MoTi2 (space group I4/mmm) was studied in DFT (r2SCAN), where its colour CIELAB (L*) equals 80, its colour CIELAB (a*) equals 1, its colour CIELAB (b*) equals 2 and its colour CIELAB (C*) equals 2.

Within DFT (r2SCAN), Y2CTe (space group R-3m) is found to have a colour CIELAB (L*) of 67, a colour CIELAB (a*) of -5, a colour CIELAB (b*) of 12 and a colour CIELAB (C*) of 13.

NbTaSe (space group P4/nmm) was studied in r2SCAN+rVV10, where its colour CIELAB (L*) equals 75, its colour CIELAB (a*) equals 1, its colour CIELAB (b*) equals 8 and its colour CIELAB (C*) equals 8.

Within DFT (r2SCAN), Zn3RuSr (space group C2/m) is found to have a colour CIELAB (L*) of 76, a colour CIELAB (a*) of 0.00, a colour CIELAB (b*) of 1 and a colour CIELAB (C*) of 1.

Within r2SCAN+rVV10, Bi8Au2Rh3 (space group Cmmm) is found to have a colour CIELAB (L*) of 81, a colour CIELAB (a*) of 1, a colour CIELAB (b*) of 2 and a colour CIELAB (C*) of 2.

Within r2SCAN+rVV10, HfGeTe (space group P4/nmm) is found to have a colour CIELAB (L*) of 67, a colour CIELAB (a*) of -1, a colour CIELAB (b*) of -7 and a colour CIELAB (C*) of 7.

GaRuCoGe (space group F-43m) was studied in DFT (r2SCAN), where its colour CIELAB (L*) equals 76, its colour CIELAB (a*) equals 1, its colour CIELAB (b*) equals 1 and its colour CIELAB (C*) equals 1.

Within r2SCAN+rVV10, NiBa (space group P63/mmc) is found to have a colour CIELAB (L*) of 73, a colour CIELAB (a*) of -2, a colour CIELAB (b*) of 0.00 and a colour CIELAB (C*) of 2.

Zn6TiHf (space group P-6m2) was studied in DFT (r2SCAN), where its colour CIELAB (L*) equals 76, its colour CIELAB (a*) equals 2, its colour CIELAB (b*) equals 0.00 and its colour CIELAB (C*) equals 3.

AgPd2Rh (space group R-3m) was studied in DFT (r2SCAN), where its colour CIELAB (L*) equals 86, its colour CIELAB (a*) equals 0.00, its colour CIELAB (b*) equals 5 and its colour CIELAB (C*) equals 5.

Within DFT (r2SCAN), Ga2PtPdBa (space group I-4m2) is found to have a colour CIELAB (L*) of 80, a colour CIELAB (a*) of -4, a colour CIELAB (b*) of 24 and a colour CIELAB (C*) of 24.

Within DFT (r2SCAN), Sr2CaPt4Sn3 (space group P-4m2) is found to have a colour CIELAB (L*) of 78, a colour CIELAB (a*) of -4, a colour CIELAB (b*) of 17 and a colour CIELAB (C*) of 18.

Within DFT (r2SCAN), eta2-AlCu (space group C2/m) is found to have a colour CIELAB (L*) of 78, a colour CIELAB (a*) of -1, a colour CIELAB (b*) of -7 and a colour CIELAB (C*) of 7.

NiPt2 (space group P-3m1) was studied in DFT (r2SCAN), where its colour CIELAB (L*) equals 87, its colour CIELAB (a*) equals 0.00, its colour CIELAB (b*) equals 3 and its colour CIELAB (C*) equals 3.

Sn4InPt3Sr2 (space group P-4m2) was studied in DFT (r2SCAN), where its colour CIELAB (L*) equals 78, its colour CIELAB (a*) equals -5, its colour CIELAB (b*) equals 9 and its colour CIELAB (C*) equals 10.

Within r2SCAN+rVV10, LaAuBi (space group P63/mmc) is found to have a colour CIELAB (L*) of 77, a colour CIELAB (a*) of 1, a colour CIELAB (b*) of 3 and a colour CIELAB (C*) of 3.